DFT results

Ni2 Si2 Ti1 W1 (P2₁/m) by GGA-PBEsol => density of states N(E) averaged over approximately EF ± 0.4 eV 0.621 states/eV per atom
Ba2 F6 Pb1 (Immm) by LDA (remark: doubtful: it includes the strain energy of another functional's geometry) => ΔEf -3.73 eV/atom
ordered Sn₀.₂₅Ge₀.₆₈₇₅Si₀.₀₆₂₅ (P3m1), neutral vacancy on the Sn sublattice (V_{Sn}) (site 2 of 4), 48-atom simulation cell by LDA => density of states N(E) averaged over approximately EF ± 0.4 eV 0.170 states/eV per atom
MnBiSe2Br (Pnma) by GGA-PBEsol (remark: not the ground state) => ΔEf -0.50 eV/atom
Ba5Mg (P4/mmm), (110) surface, 12.3 Å film by r²SCAN => work function 2.35 eV
Al1 Fe3 Ni4 (C2/m), Cu dopant on an Al site (Cu_{Al}), 1 out of 4 by r²SCAN => density of states N(E) averaged over approximately EF ± 0.4 eV 0.587 states/eV per atom, spin polarization ratio near the Fermi energy -48.14 %, total spin moment per cell 44.4 Bohr magnetons, largest local spin magnetic moment μ_spin 3.023 Bohr magnetons
Hf1 Ir2 Sc1 (P4/mmm), Fe dopant on an Ir site (Fe_{Ir}), 1 out of 16 by HSE => substitutional energy 2.39 eV
Ba3SrIn4P4 (I4mm) by PET-MAD-S 1.6 (machine-learned potential) => VRH shear modulus G 11.76 GPa, VRH-averaged elastic modulus E 31.63 GPa, highest phonon frequency at q = 0 for the cell used in the calculation 322.1 1/cm, energy of mixing ΔE_mix (reference states: SrInP and BaInP, both in space group P4/nmm) 11.11 meV atom⁻¹, νH 0.344, polycrystalline longitudinal sound velocity 3.272 km s⁻¹
Hf2 Mg1 Pt4 Zn1(101̄0) surface (R3̄m), d_slab = 6.5 Å by HISS => work function 3.93 eV
δ-FeAl₃Si₂ (Pbcn), Mo dopant on a Fe site (Mo_{Fe}), 1 out of 4 by r²SCAN => substitutional energy 0.83 eV
Ni1 Rh1 Zn2(110) surface (Fm3̄m), d_slab = 6.2 Å by LDA (remark: doubtful: it includes the strain energy of another functional's geometry) => surface energy γ 2.06 J/m^2
Hf1 Pt1 Se3 Te1 (C2/m), two-dimensional crystal, layer count 1 by r2SCAN+D3(BJ) => ⟨dNN⟩ 2.571 Å, thickness between the outermost atoms 3.397 Å, cell length a 3.759 Å, unit-cell parameter b 6.253 Å